crystal  space group  method  result
SrMgZn2Si2  P-3m1  PET-OMat-S (machine-learned potential)  E_form -0.24 eV per atom
Rb₂LaBiS₄  P2/m  PET-OMAD-S (machine-learned potential)  shear modulus (VRH average) 20.25 GPa; VRH Young's modulus 51.60 GPa; highest zone-center phonon frequency of the computed cell 225.4 1/cm; Poisson's ratio (Voigt–Reuss–Hill average) 0.274; longitudinal sound speed in the polycrystalline material 3.738 km s⁻¹; polycrystalline shear wave velocity 2.086 km s⁻¹